Calculated properties

We ran rev-vdW-DF2 on an ordered monolayer of the aminosilane C12H29NSi (O-H* + R-SiMe2(NMe2) → O-SiMe2R* + HNMe2, R = octyl) on Si(111), with one OH on each top Si atom (coverage 2.23 molecules nm⁻², 2 per surface cell) and found that its number of gauche torsions along the tails, Ng is 0 per cell, its mean number of surface anchoring bonds is 1 per molecule and its mean bond length between adsorbate Si and surface O is 1.67 Å.
We ran PBEsol on HSE06 geometries on a Hf-for-Al substitution complexed with a Ca-for-Al substitution in alpha-aluminum(III) oxide (R-3c) (charge +2, spin 1, about C1 symmetry, nucleus: Al with 6 O at 1.79 to 2.16 Å, 5.86 Å from the atom with the most spin) (remark: the isotropic part lacks core polarization) and found that its isotropic hyperfine parameter a for ²⁷Al is -6.98 MHz and its axial part b of the aluminum-27 hyperfine interaction (A∥ = A_iso + 2b) is 0.09 MHz.
When a N-for-C substitution complexed with a C-on-Si antisite defect in 3C-carborundum (F-43m) (3C polytype, charge +1, C3v symmetry, local vibrational mode: the only one, 2-fold degenerate) is calculated with PBEsol at r²SCAN's lattice (remark: may lie within the host's longitudinal optical band), the harmonic frequency is 1011 cm^-1.
We ran HSE06-D3(BJ)//r²SCAN+rVV10 on the reaction Zr* + 4 F* + THF(g) → Zr vacancy + ZrF4(THF)(g) at a top Zr atom (originally bonded to 6 F; already out on the surface, 6.4 Å from its lattice site) on fluorinated m-ZrO2(-111) with 18.0 F/nm² (for a reconstructed variant of the surface, lateral cell area 1.33 nm²) (remark: not checked against measurements; the surface has many rebuilt forms, and lower ones may exist; the surface is metastable, as it has a lower form) and found that its overall reaction energy per removed atom is 1.53 eV.
When a Zn atom (bonded to 4 O at 1.95 to 1.98 Å) in amorphous oxide with a metal composition of In:Ga:Zn = 1:3:6 (quenched sample no. 5, free of defects) is calculated with r2SCAN (remark: such values missed their lab check; a learned potential made the glass), the zinc-67 quadrupolar coupling C_Q is 10.8 MHz and the asymmetry parameter η of the electric field gradient tensor is 0.84.
When *POF3 → *PF3 + *O over Pt(111) is calculated with optB88-vdW//rev-vdW-DF2 (remark: the same calculation in rev-vdW-DF2 missed its lab check; the barrier may be too low, as DFT didn't follow the whole path), the energy barrier for the surface reaction from the adsorbed initial state is 0.74 eV and the transition-state level on the energy profile, with the gas-phase reactant as zero is 0.36 eV.
We ran r²SCAN+rVV10 on the reaction La-O + H2 → La-H + H-O of one molecule with one La-O bond in a-LaAlO3 (at one 2.22 Å bond picked for a low product, with the attacked La bonded to 6 O, and the leaving O to 3 La at angles of 118° and 127° to the bond, with the molecule beside it, before it reacts) (remark: a learned potential made the glass) and found that its distance between the attacked La and the leaving O is 2.22 Å, its interatomic distance from the attacked La center to the attacking H of the reacting molecule is 2.59 Å, its H···H distance (attacking atom of the molecule to transferred atom) is 0.76 Å and its distance between the leaving O and the transferred H is 2.65 Å.
We ran HSE06 ΔSCF on r²SCAN+rVV10 geometries on a C atom (bonded to 3 H and N; C-N 1.46 Å) of intact adsorbed Sn(NMe2)4 on bare m-ZrO2(-111) surface (adsorbate coverage of 0.75 per nm²) (remark: its lab check passed, but had no case like this) and found that its BE(C 1s) relative to E_vac of the surface prior to adsorption (single-line experimental calibration) is 290.73 eV.
When an Au-for-B substitution in c-boron nitride is calculated with r2SCAN, the shortest Au–N bond length, q = +2 is 1.90 Å, the Au dopant offset from the lattice site at q = +2 is 0.01 Å, the shortest Au–N bond length, q = +1 is 1.92 Å, the Au dopant offset from the lattice site at q = +1 is 0.02 Å, the shortest Au–N bond length, q = 0 is 1.92 Å and the Au dopant offset from the lattice site at q = 0 is 0.09 Å.
We ran r²SCAN+rVV10//rev-vdW-DF2 on SiH2Cl2* dissociation into SiHCl2* and H* on Si-terminated TaSi2(10-12) with 9.2 preadsorbed Cl atoms per nm² (simulation cell of 1.53 nm² in the surface plane) (remark: the same calculation in rev-vdW-DF2 missed its lab check on clean surfaces' barriers; the surface itself rearranges; the layer rearranges into a lower form than its reference; it may split as it lands; the layer has a lower arrangement that the search missed; the barrier may be too high, as the path starts above the reactants' lowest state; counts from the reactant's rearranged layer; the top may be too high, as its layer is in a higher form than the reactant's; may include a further rebuilding of the surface; the layer is metastable) and found that its energy barrier for the surface reaction from the adsorbed initial state is 2.47 eV.
We ran HSE06 on r²SCAN geometries on a Zn atom (with a share of the trapped electrons; neighbours O at 1.94, 1.98 and 2.09 Å; nearest metal In at 2.59 Å; 1.91 Å from the defect) at an O vacancy (charge 0; the missing O was bonded to 2 In, 1 Ga and 1 Zn; nearest metals In at 1.8 Å, Zn at 1.9 Å, In at 2.3 Å, Zn at 3.2 Å and Ga at 3.2 Å) in amorphous In-Ga-Zn oxide (In:Ga:Zn = 1:3:2) (remark: such values missed their lab check; a learned potential made the glass; includes a lasting rearrangement of the glass) and found that its zinc-67 quadrupolar coupling C_Q is 19.1 MHz and its asymmetry parameter η of the electric field gradient tensor is 0.31.
We ran r²SCAN with a full core hole on an O atom (neighbours Ga at 1.90 Å (which has 4 O), Ga at 1.95 Å (5 O), In at 2.07 Å (6 O)) in amorphous In-Ga-Zn oxide (In:Ga:Zn = 3:2:1) (defect-free, quenched sample 3, 1 eV broadening, energy scale calibrated to ZnO's measured peak) (remark: such values missed their lab check; a learned potential made the glass) and found that its O K-edge absorption threshold (taken at a cross-section of 0.25 Mb) is 531.99 eV, its O K-edge XAS centroid (528–548 eV) is 539.02 eV, its O K-edge XAS peak position (1st of 3 peaks) is 534.0 eV, its absorption peak position E_peak at the O K edge (peak 2 of 3) is 538.1 eV and its photon energy at the 3rd of 3 O K-edge absorption maxima is 543.7 eV.
We ran ωB97M-V/SMD//B3LYP-D4 on NH3 attack on a Ti(OH)3-OTi(OH)3 cluster representing TiO2 with Ti–O bond rupture in aqueous medium (1 M etchant, 3 more waters treated explicitly, bond from the metal to the incoming group forms first) (remark: this method missed its lab check; B3LYP-D4 and ωB97M-V disagree, so the saddle may be misplaced; the metal has fewer neighbors than in many solids, so may react far more easily than its film; the metal may hold too few waters; ωB97M-V's barriers on metals are below measured ones; forms with a further bridge, which can be much lower, were left out) and found that its electronic part (gas phase) of the Gibbs activation barrier at 25 °C is 33.2 kJ mol⁻¹, its contribution of implicit solvation to the free energy of activation at 25 °C is -0.9 kJ mol⁻¹, its ZPE correction to the activation free energy at 25 °C is 2.0 kJ mol⁻¹, its thermal enthalpy component of the free energy barrier at 25 °C is -2.7 kJ mol⁻¹ and its entropy term (-TΔS) of the free energy barrier at 25 °C is 9.1 kJ mol⁻¹.
We ran rev-vdW-DF2 on the dissociation of adsorbed SiIN(CH3)2 into adsorbed SiN(CH3)2 and I on Mo/Si-terminated tetragonal MoSi2(110) (remark: this method missed its lab check; an adsorbate has partly split; the saddle has no imaginary mode on a rigid slab) and found that its energy barrier for the surface reaction from the adsorbed initial state is 0.12 eV.
We ran ωB97X-D3(BJ) on gaseous PtF(acac)⁻ (doublet, anion of: (acetylacetonato)fluoroplatinum) and found that its zero point energy (ZPE) is 3.102 eV.
We ran LDA on r²SCAN+rVV10 geometries on a free-standing rutile (P42/mnm) TiO2(110) slab with 6 cation layers (p(2×1), clean surfaces, 1 substitutional Mg at Ti sites with 1 O vacancy per 38 Å² cell, dopants in the surface cation layer) (remark: the same calculation in r2SCAN+rVV10 missed its lab check) and found that its E_seg (vs. film center, < 0 favorable) is -0.440 eV per Mg.
When an O vacancy with added OH near the interface of SiO2 on Si(001) (model 2) (z = 0.8 Å into Si, with z = 0 at interface 1) is calculated with r2SCAN (remark: one site in one model; a lower structure may be missing; not checked against measurements), the passivation reaction energy (negative if exothermic) exchanging atoms with H2 molecules and O2 molecules at a Fermi level at mid-gap of Si is -3.18 eV and the energy of the passivation reaction consuming H2O and liberating 1/2 H2, for a Fermi level in the middle of the Si gap (negative values exothermic) is -0.70 eV.
We ran binary-encounter-Bethe (BEB) theory on Hartree-Fock orbitals with an ωB97M-V threshold on gaseous TeH(OEt) (name: ethoxohydridotellurium) (remark: this method missed its lab check) and found that its maximum total electron-impact ionization cross section is 11.9 Å².
When H in place of one Rh atom in the top plane of the Rh(100) surface (H sits at the side of the vacancy, whose formation is included) is calculated with r²SCAN+rVV10 on rescaled rev-vdW-DF2 geometries (remark: the same calculation in rev-vdW-DF2 missed its lab check on pure metals; metastable, as the impurity lies lower away from the site), the H-for-Rh substitution energy vs. ½ H2(g) and bulk Rh is 0.47 eV and the segregation energy relative to the equivalent site 3.7 Å below the surface (negative if this site is favored) is -1.36 eV.
When gaseous Sc(NMe2)2(OH) (name: bis(dimethylamido)(hydroxo)scandium) is calculated with ωB97X-D3(BJ), the q_Hirshfeld(Sc) is 0.73 e, the q_Hirshfeld per NMe2 ligand is -0.22 e and the Hirshfeld (stockholder) charge of coordinated OH is -0.29 e.
When Hf0.5Zr0.5O2:La (Pca2₁, 12.5% cation-site substitution, 3.12% of O sites vacant for charge balance) (film constrained in plane to the (111) net of the polar phase, biaxially strained by 0%, own lowest-energy orientation, alloy modeled by one Hf14Zr14La4O62 SQS) is calculated with LDA (remark: not checked against measurements), the smallest pseudocubic lattice constant is 5.083 Å, the second-longest pseudocubic lattice parameter is 5.125 Å and the longest cell edge in the pseudocubic setting is 5.212 Å.
We ran PBEsol + harmonic transition-state theory on rescaled r²SCAN geometries and vibrations on migration of the Ar interstitial in iridium(IV) oxide (IrO2) (P4_2/mnm) (fastest direction: [001]) (remark: not checked against measurements; the small cell strains the saddle, raising its energy; most of the impurity would be trapped at vacancies, so a measured diffusivity would be lower) and found that its log10 of the diffusion coefficient in m²/s at 100 °C is -10.1, its log10 of the diffusion coefficient in m²/s at 400 °C is -8.6, its log10 of the diffusion coefficient in m²/s at 800 °C is -7.9, its activation energy for diffusion from the Arrhenius slope at 400 °C is 0.25 eV and its base-10 logarithm of the Arrhenius prefactor for diffusion in m²/s at 400 °C is -6.7.
We ran LAK with a full core hole on r²SCAN geometries on an O atom (neighbours Ga at 1.86 Å (which has 4 O), Ga at 1.98 Å (5 O), In at 2.19 Å (6 O)) in amorphous In-Ga-Zn oxide (In:Ga:Zn = 2:1:1) (defect-free, quenched sample 6, 1 eV broadening, energy scale calibrated to ZnO's measured peak) (remark: not checked against measurements; a learned potential made the glass) and found that its O K-edge XAS peak cross-section (1st of 3 peaks) is 1.32 Mb, its O K-edge absorption cross section at the 2nd of 3 peaks is 0.61 Mb and its O K-edge NEXAFS cross section at the 3rd of 3 maxima is 0.45 Mb.
We ran B2GP-PLYP-D3(BJ)//ωB97X-D3(BJ) on the formation of the NbCl4(C2H4)⁺/Cl⁻ ion pair in electron collisions with free NbCl5(C2H4) molecules (remark: not checked against measurements) and found that its thermochemical threshold at 0 K is 6.92 eV.
When a Zn atom (bonded to 4 O; 3.48 Å from the defect) at interstitial H (charge -1; as a hydroxyl; nearest metals Zn at 2.4 Å, Zn at 2.4 Å, Zn at 2.5 Å, Zn at 2.8 Å and In at 2.9 Å) in amorphous oxide with a metal composition of In:Ga:Zn = 1:1:2 is calculated with r2SCAN (remark: not checked against measurements; a learned potential made the glass; it may ionize in a larger cell; metals trap two of the electrons, and in HSE06 such forms are almost never as stable as charge +1; includes a lasting rearrangement of the glass; without the cell's charged background, about 0.2 eV higher per unit of positive charge; with the core hole its sign may differ), the initial-state Zn 1s core-level binding energy shift relative to the Zn average in the defect-free film is -0.07 eV and the initial-state Zn 1s core-level shift (CLS) from the same atom's binding energy in the pristine structure is 0.09 eV.
We ran optB88-vdW on rev-vdW-DF2 geometries on an ordered monolayer of the carboxylic acid C19H38O2 (R-COOH → RCOO* + H*, R = octadecyl, H* on a surface anion) on wurtzite ZnO, clean (10-10) surface (coverage 3.98 molecules nm⁻², 2 per surface cell) (remark: this kind of calculation missed its lab check; such changes were mostly too negative) and found that its work function shift ΔΦ on coating (vacuum-level step, excluding band bending) is -0.66 eV.
We ran r2SCAN on a Co-for-Ga substitution in β-gallium sesquioxide (C2/m) (charge state 0, at the Ga site coordinated by 6 O at 1.94–2.07 Å) (remark: such values missed their lab check, which had only other elements; the ground state's spin is unsure) and found that its mean initial-state Ga 2p binding energy shift of 4 atoms at 3.0 Å from the defect centre, relative to the pristine crystal is 0.00 eV, its mean initial-state Ga 2p binding energy shift of 5 atoms at 3.3 Å from the defect centre, relative to the pristine crystal is -0.01 eV and its mean initial-state Ga 2p binding energy shift of 2 atoms at 3.4 Å from the defect centre, relative to the pristine crystal is 0.05 eV.
When gaseous B(CH2tBu)Cl2 (name: dichloro(neopentyl)borane) is calculated with binary-encounter-Bethe (BEB) theory on G0W0 levels//ωB97X-D3(BJ) (remark: not checked against measurements), the electron collisional ionisation rate coefficient in a Maxwellian plasma with kT_e = 2 eV is 3.3e-16 m³/s, the electron collisional ionisation rate coefficient in a Maxwellian plasma with kT_e = 3 eV is 3.5e-15 m³/s, the electron collisional ionisation rate coefficient in a Maxwellian plasma with kT_e = 5 eV is 2.7e-14 m³/s and the electron collisional ionisation rate coefficient in a Maxwellian plasma with kT_e = 10 eV is 1.5e-13 m³/s.
When an O atom (bonded to 1 Ga and 3 Zn at 1.90 to 2.12 Å) in gallium zinc oxide (amorphous, 1 Ga per 2 Zn) (quenched sample no. 5, free of defects) is calculated with HSE06 on r²SCAN geometries (remark: such values missed their lab check; a learned potential made the glass; the sign means little, as η is near 1), the ¹⁷O NMR quadrupolar coupling parameter C_Q is -3.37 MHz.
We ran PBEsol on migration of the S interstitial in cubic yttrium sesquioxide (path: the lowest for long-range travel, charge +2) (remark: not checked against measurements) and found that its diffusion energy barrier is 1.18 eV, its ΔVm (> 0 if the migration barrier rises under compression) is -1.2 Å^3, its biaxial strain sensitivity of the activation energy for migration, (001) plane, tension positive, signed minimum over orientations is -58 meV/%, its strain derivative of the migration barrier for biaxial strain in the (001) plane (tensile positive), maximum over orientations is 108 meV/%, its smallest signed change in migration barrier per unit tensile strain over all orientations, uniaxial stress along [110] is -96 meV/% and its (∂Em/∂ε)_max over orientations, uniaxial stress along [110], tension positive is 79 meV/%.
When a surface F atom (bonded to Hf; accepting an H bond from O; 1.6 Å below the adsorbate-free surface's top heavy atom) beside intact adsorbed MeOH on F-terminated amorphous HfO2 (6.7 F nm⁻²) (adsorbate coverage of 0.84 per nm²) is calculated with PBEsol ΔSCF on r²SCAN+rVV10 geometries (remark: its lab check passed, but had no case like this; one small patch, and a learned potential made the glass; the surface is metastable, as it has a lower form; a bond of the surface opens), the BE(F 1s) relative to E_vac of the surface prior to adsorption (single-line experimental calibration) is 690.88 eV.
We ran PBEsol on the band of the antisymmetric C-H stretch of CH3 bonded to Al and Ir (the lower in wavenumber of 2 such; one mode per cell) at the reacting site before the step Cl* + AlMe2* → AlMe2Cl (earlier: AlMe2Cl monomer dissociates at its bond to Cl) on bare Ir(111) (1.0 nm² cell) (remark: such values missed their lab check in r2SCAN+rVV10) and found that its harmonic vibrational frequency is 2954 cm^-1.